First-principles data

The 99Ru Mössbauer spectrum of CoRu3 (P-6m2) was studied in r2SCAN, where its ⟨δ⟩ relative to Ru metal equals 0.06 mm/s. Within r2SCAN, the 99Ru Mössbauer spectrum of TaNb2Ru3 (Pmma) is found to have a ⟨δ⟩ relative to Ru metal of 0.01 mm/s. Within r2SCAN, the 99Ru Mössbauer effect in TiTa₃Ru₄ (Pmmm) is found to have a ⟨δ⟩ relative to Ru metal of 0.00 mm/s. Within r2SCAN, the 99Ru Mössbauer effect in WRu₃ (Pmm2) is found to have a ⟨δ⟩ relative to Ru metal of 0.02 mm/s. Within r2SCAN, the 99Ru Mössbauer effect in Hf₂Ru₅GaB₂ (P4/mbm) is found to have a ⟨δ⟩ relative to Ru metal of -0.25 mm/s. Within r2SCAN, the 99Ru Mössbauer effect in LaY₃Ru (Cm) is found to have a ⟨δ⟩ relative to Ru metal of 0.19 mm/s. Within r2SCAN, the 99Ru Mössbauer effect in Nb₅MnRu₁₀B₄ (P4/m) is found to have a ⟨δ⟩ relative to Ru metal of -0.11 mm/s. Within r2SCAN, the 99Ru Mössbauer effect in Nb₂Ru₅GaB₂ (P4/mbm) is found to have a ⟨δ⟩ relative to Ru metal of -0.22 mm/s. Within r2SCAN, the 99Ru Mössbauer effect in Sc₄Ru₇Ge₆ (Im3̄m) is found to have a ⟨δ⟩ relative to Ru metal of -0.29 mm/s. Within r2SCAN, the 99Ru Mössbauer spectrum of Zr6MnRu5 (Immm) is found to have a ⟨δ⟩ relative to Ru metal of -0.02 mm/s. The 99Ru Mössbauer effect in HfRuGa (P6̄2m) was studied in r2SCAN, where its ⟨δ⟩ relative to Ru metal equals -0.11 mm/s. The 99Ru Mössbauer spectrum of Sc4Ru7Si6 (Im-3m) was studied in r2SCAN, where its ⟨δ⟩ relative to Ru metal equals -0.17 mm/s. Within r2SCAN, the 99Ru Mössbauer effect in MgZn2-type ZrRu₂ is found to have a ⟨δ⟩ relative to Ru metal of 0.17 mm/s. The 99Ru Mössbauer effect in FeRu₄Al₅ (P4/mmm) was studied in r2SCAN, where its ⟨δ⟩ relative to Ru metal equals -0.40 mm/s. The 99Ru Mössbauer effect in Y₂Ru₃Ge₅ (Ibam) was studied in r2SCAN, where its ⟨δ⟩ relative to Ru metal equals -0.44 mm/s. Within r2SCAN, the 99Ru Mössbauer spectrum of Ta2Ru3Pt3 (Pmmm) is found to have a ⟨δ⟩ relative to Ru metal of -0.17 mm/s.